Crystal & Symmetry & Case & Theory & Remark & E_vac − E_VBM [eV] \\
\hline
(010) SrMn2F6 surface & No. 12 & 6.1 Å film & HSEsol & not the ground state & 6.03 \\
(100) Na2ZnPH surface & No. 11 & 12.0 Å film & HSE & - & 2.52 \\
(100) AlBN2 surface & No. 115 & 12.6 Å film & HSE & - & 6.38 \\
CsAgCl2 & Cmcm & (001) surface, 8.3 Å film & HSE & - & 6.41 \\
(010) Ag2CdGeSe3Te surface & No. 8 & 16.8 Å film & GAM & - & 5.44 \\
(100) CdHg2Te3 surface & No. 119 & 9.2 Å film & HLE17 & - & 6.42 \\
(001) cadmium metagermanate surface & No. 15 & 5.3 Å film & mBEEF & - & 6.44 \\
HfSeTe & No. 8 & two-dimensional crystal, 2 layers & HSEsol & doubtful: this k-mesh is coarse for a metal & 5.10 \\
(010) Pb5CdS6 surface & No. 12 & 18.5 Å film & HSE & - & 4.78 \\
InNbO3 & No. 148 & two-dimensional crystal, 4 layers & DFT-LDA & - & 4.33 \\
(100) Mg2AgAlS4 surface & No. 121 & 8.5 Å film & HSE12s & - & 6.97 \\
Rb4IrO4 & C2/m & (010) surface, 9.7 Å film & r²SCAN & - & 3.15 \\